DFT results

Task: estimate the HSE06 result for a single added water, H₂O or 2OH, in amorphous Ga–Zn–O (Ga:Zn = 2:1 at.) (at a site beside a void where it rests at charge 0 as a whole molecule, with O bonded to Zn at 2.05 Å) (remark: a learned potential made the glass; not checked against measurements, and a related check on crystals missed; one site in one model).
Answer: energy as two hydroxyls less that as the whole molecule 0.22 eV

Q: What does HISS give for a single added water, H₂O or 2OH, in amorphous In–Ga–O (In:Ga = 2:1 at.) (mean over near-void sites) (remark: a learned potential made the glass; not checked against measurements, and a related check on crystals missed)?
A: The energy as two hydroxyls less that as the whole molecule is -0.68 eV.

Task: estimate the DD-PBE0 result for one added water molecule (whole or as two hydroxyls) in amorphous Ga-Zn oxide (Ga:Zn = 1:2) (at a site beside a void where it rests at charge 0 as two hydroxyls, with O bonded to Zn at 1.98 Å, Zn at 2.00 Å, Zn at 2.11 Å, and O bonded to Zn at 1.89 Å, Zn at 1.94 Å, Zn at 2.22 Å) (remark: a learned potential made the glass; not checked against measurements, and a related check on crystals missed; one site in one model).
Answer: energy as two hydroxyls less that as the whole molecule -0.76 eV